{"compound": "GaF3(01-12), fivefold site", "system": "reaction Ga* + 3 F* + 2 Hdmae(g) → Ga vacancy + GaF(dmae)2(g) + 2 HF(g) (dmae = 2-dimethylaminoethoxide) at a top Ga atom (originally bonded to 5 F), surface unit cell of 2.01 nm²", "method": "RPBE//r2SCAN+rVV10", "remark": "r2SCAN+rVV10 missed its lab check on which materials etch", "ΔE_rxn per atom removed (overall reaction) [eV]": 1.85}
{"compound": "6-fold site of α-AlF3(01-12)", "system": "reaction Al* + 3 F* + SiCl4(g) → Al vacancy + AlF2Cl(g) + SiFCl3(g) at a top Al atom (originally bonded to 6 F), surface unit cell of 1.92 nm²", "method": "rev-vdW-DF2//r2SCAN+rVV10", "remark": "r2SCAN+rVV10 missed its lab check on which materials etch", "ΔE_rxn per atom removed (overall reaction) [eV]": 4.57}